{"formula": "CsYIn2Cl6", "sg": "R3", "xc": "HSE06 hybrid DFT", "theoretical electronic band gap [eV]": 4.27}
{"formula": "Tl2Mn2SnS6", "sg": "C2/m, #12", "xc": "r2SCAN meta-GGA", "theoretical electronic band gap [eV]": 0.00}
{"formula": "LiBr7", "sg": "P-1", "xc": "HSE06 hybrid DFT", "theoretical electronic band gap [eV]": 2.37}
{"formula": "(H3O)HSO4", "sg": "P21/c, #14", "xc": "HSE06 hybrid DFT", "theoretical electronic band gap [eV]": 7.88}
{"formula": "ordered Rb3OBr0.5Cl0.5", "sg": "Cmmm, #65", "xc": "HSE06 hybrid DFT", "theoretical electronic band gap [eV]": 1.84}
{"formula": "ordered Ta0.5Nb1.5Se3", "sg": "P6322, #182", "xc": "r2SCAN meta-GGA", "theoretical electronic band gap [eV]": 0.29}
{"formula": "N2TeS2", "sg": "C2/m, #12", "xc": "HSE06 hybrid DFT", "theoretical electronic band gap [eV]": 1.08}
{"formula": "Hf2PtAu3", "sg": "P4mm", "xc": "r2SCAN meta-GGA", "theoretical electronic band gap [eV]": 0.00}
{"formula": "Ca2Pd2Sn", "sg": "Fdd2, #43", "xc": "r2SCAN meta-GGA", "theoretical electronic band gap [eV]": 0.00}
{"formula": "RbP11", "sg": "P21/m", "xc": "r²SCAN+rVV10", "theoretical electronic band gap [eV]": 0.55}
{"formula": "In2W3O12", "sg": "Pbcn, #60", "xc": "HSE06 hybrid DFT", "theoretical electronic band gap [eV]": 6.15}
{"formula": "LiCoPtS4", "sg": "Imma, #74", "xc": "r2SCAN meta-GGA", "theoretical electronic band gap [eV]": 1.10}
{"formula": "Ta2WTe2Se4", "sg": "P3m1, #156", "xc": "HSE06 hybrid DFT", "theoretical electronic band gap [eV]": 0.00}
{"formula": "Na3Mg2RhO6", "sg": "C2/m, #12", "xc": "HSE06 hybrid DFT", "theoretical electronic band gap [eV]": 1.47}
{"formula": "Ba2GaTiS5", "sg": "Cmc21, #36", "xc": "HSE06 hybrid DFT", "theoretical electronic band gap [eV]": 2.04}
{"formula": "ordered MgRuSn0.5Ge0.5", "sg": "P4mm, #99", "xc": "HSE06 hybrid DFT", "theoretical electronic band gap [eV]": 0.00}